First-principles data

Crystal & Space group & Case & Method & Remark & Magnetization M [μB/atom] \\
\hline
BaVNiAs2 & I-4m2 & (1 0 0) surface plane, film thickness 5.9 Å & DFT (PBEsol) & - & 0.22 \\
Cr2Pd2C & R-3m & (10-11) surface plane, film thickness 7.2 Å & DFT (r2SCAN) & doubtful & 0.34 \\
Tl2RuCl2Br4 & C2/m & (1 1 0) surface plane, film thickness 11.3 Å & hybrid DFT (HSE06) & - & 0.22 \\
Zr2Fe8SiGe3 & Amm2 & - & hybrid DFT (HSE06) & - & 1.60 \\
Pu2Ni2Sn & P4/mbm & (100) surface, 10.6 Å film & DFT-LDA & not the ground state & 2.08 \\
Co2TlSe2 & I4/mmm & (1 0 1) surface plane, film thickness 3.6 Å & PBEsol+SOC & doubtful & 0.23 \\
MgMn2Rh3 & P4/mmm & - & r2SCAN+rVV10 & - & 1.35 \\
TaV3Te8 & R-3m & - & HSE06+D3(BJ) & - & 0.47 \\